Calculated properties

| Compound | Symmetry | Theory | Remark | Result |
|---|---|---|---|---|
| monoclinic Ge₃S₂Se | C2/c, monoclinic | DFT-PBEsol | without LO-TO splitting | highest optical phonon frequency at Γ 217 cm^-1 |
| Hf3Pd3Cu2AuIn3 | Imm2 | PET-OMAD-S (machine-learned potential) | - | bulk modulus K 139 GPa |
| cubic ScZrRuCu | F4̄3m, cubic | mBEEF | doubtful | mean Fermi velocity ⟨vF⟩ 4.693 10⁵ m/s |
| trigonal Ca₂AsH | P3̄m1, trigonal | PET-MAD-S 1.6 (machine-learned potential) | doubtful: the cell is unstable against strain in DFT | single-crystal elastic constant C11 68.29 GPa; single-crystal elastic constant C12 10.62 GPa; single-crystal elastic constant C13 -0.89 GPa; single-crystal elastic constant C33 68.29 GPa; single-crystal elastic constant C44 -2.07 GPa |